Computed values

zincblende cadmium sulfide, ε_[111] = +0.8%, uniaxial by r2SCAN+D4 -> mean electronic relative permittivity 5.500, long-wavelength refractive index (mean over directions) 2.345; vs experiment: unstrained CdS (hawleyite, F-43m): refractive index 2.5 (at 589 nm); unstrained CdS (zincblende, F-43m): electronic permittivity 5.27
HfSi5C6 [R3], +3% biaxial strain in the (0001) plane, other dimensions held by r2SCAN+D3(BJ) -> mean electronic relative permittivity 8.022, long-wavelength refractive index (mean over directions) 2.832, birefringence (extraordinary less ordinary index) 0.061
Ba₄N₂FI [R3̄m, rhombohedral], in the Ba₄N₂FBr lattice by PBEsol (remark: doubtful) -> mean electronic relative permittivity 6.099, long-wavelength refractive index (mean over directions) 2.470
LaY₂Tl₃S₃TeSe₂ [Cm, monoclinic] by PBEsol -> mean electronic relative permittivity 8.371, long-wavelength refractive index (mean over directions) 2.893
CaMg3O4 [Cmmm] by PBEsol -> mean electronic relative permittivity 3.467, long-wavelength refractive index (mean over directions) 1.862
LuInSe2 [R-3m] by PBEsol (remark: doubtful) -> mean electronic relative permittivity 10.27, mean lattice thermal conductivity at 300 K 1.278 W/(m K), lattice thermal conductivity across the c axis at 300 K 1.421 W/(m K), lattice thermal conductivity along the c axis at 300 K 0.993 W/(m K), mean lattice thermal conductivity at 300 K with a single isotope of each element 1.292 W/(m K), long-wavelength refractive index (mean over directions) 3.205
Mg2Ge2P3Bi [C2] by HLE16 (remark: doubtful) -> mean electronic relative permittivity 9.679, long-wavelength refractive index (mean over directions) 3.111
BaIn2TeSe3 [C2] by PBEsol -> mean electronic relative permittivity 7.455, long-wavelength refractive index (mean over directions) 2.730
CsK₄CuO₂Se [P4/mmm, tetragonal], ε_[001] = -1.5%, uniaxial by PBEsol (remark: doubtful) -> mean electronic relative permittivity 3.487, long-wavelength refractive index (mean over directions) 1.867
Ba₂HFCl₂ [P4̄m2, tetragonal] by AM05 -> mean electronic relative permittivity 3.315, long-wavelength refractive index (mean over directions) 1.821, birefringence (extraordinary less ordinary index) -0.005
BaSr₃Cl₄I₄ [I4mm, tetragonal] by r2SCAN -> mean electronic relative permittivity 3.258, long-wavelength refractive index (mean over directions) 1.805, birefringence (extraordinary less ordinary index) -0.049
francium sodium gallium chloride Fr₂NaGaCl₆ [Fm3̄m, cubic] by r2SCAN+D3(BJ)-ATM -> mean electronic relative permittivity 2.942, long-wavelength refractive index (mean over directions) 1.715, birefringence (extraordinary less ordinary index) 0.000